Simulation summary

Calculations on Al on Sn's site in K3Na2SnP3 (Cmce) (in the growth that favours it most) with r2SCAN+rVV10 with HSE06 band edges (remark: further charges may be stable) yield an energy of defect formation with the Fermi level at the gap centre of 0.50 eV.

Calculations on the H interstitial (H_i) in chalcopyrite MgSnSb2 (in the growth regime where the defect forms most readily) with r2SCAN+rVV10 with HSE06 band edges (remark: further charges may be stable) yield an energy of defect formation with the Fermi level at the gap centre of 1.60 eV.

With r2SCAN with HSE06 band edges, we obtain for an In-on-Y antisite (In_Y) in Y2ScInS6 (R3) (Wyckoff position 3a at (0, 0, 0.5), chemical potentials most favourable to the defect) an energy of defect formation with the Fermi level at the gap centre of 0.06 eV.

With r2SCAN with HSE06 band edges, we obtain for a native Ti interstitial (Ti_i) in TiO2(B) (C2/m) (in the growth regime where the defect forms most readily) (remark: further charges may be stable) an energy of defect formation with the Fermi level at the gap centre of -3.70 eV.